First-principles data

When thermal ALD of Rh on Rh(111) using Rh(hfac)(CO)$_2$ followed by H$_2$ (doses: 10 Pa for 2 s then 100 Pa for 10 s, with 5 s purges, hfac: hexafluoroacetylacetonate) is calculated with a mean-field microkinetic model on optB88-vdW//rev-vdW-DF2 (worse than guessing on published processes) (remark: this model missed its lab check; the model has no sink for the precursor's carbon, so any that stays limits growth), the lower bound of the atomic layer deposition temperature window, scanned over 50–400 °C is 150 °C. When thermal ALD of Ru on Ru(0001) from Ru(cymene)(tmm), then O2 (doses: 10 Pa for 2 s then 100 Pa for 10 s, with 5 s purges, cymene: p-cymene, tmm: trimethylenemethane) is calculated with a mean-field microkinetic model on r²SCAN+rVV10//rev-vdW-DF2 (worse than guessing on published processes) (remark: this model missed its lab check; the model has no sink for the precursor's carbon, so any that stays limits growth), the lower bound of the atomic layer deposition temperature window, scanned over 50–400 °C is 350 °C. We ran a mean-field microkinetic model on RPBE//rev-vdW-DF2 (worse than guessing on published processes) on Ir thermal ALD on Ir(211) with Ir(CH$_2$CHCH$_2$)$_3$ as the precursor and N$_2$H$_4$ as the co-reactant (doses: 10 Pa for 2 s then 100 Pa for 10 s, with 5 s purges) (remark: this model missed its lab check; every site acts as a step edge in the model; the precursor already loosens a ligand as it lands; the model has no sink for the precursor's carbon, so any that stays limits growth) and found that its lower bound of the atomic layer deposition temperature window, scanned over 50–400 °C is 275 °C.